Simulation summary

formula  symmetry  theory  absolute Raman efficiency of the dominant line above 50 cm⁻¹ at the HSE06 level [10⁻⁹ per cm and steradian]  HSE06-calculated total Raman efficiency S_tot for shifts above 50 cm⁻¹ without LO lines [10⁻⁹ per cm and steradian]  area of the most intense Raman band as a percentage of the total spectral area (HSE06) [%]  frequency of the highest optical mode at Γ calculated with the HSE06 hybrid functional, neglecting LO–TO splitting [cm^-1]
BaZnPF  P4/nmm  HSE06  217.3  815.0  27  321
2H-BaNiO3  P63/mmc  HSE06  1304.6  2523.0  52  667
Zn2SiF6  Pa-3  HSE06  59.8  186.6  32  742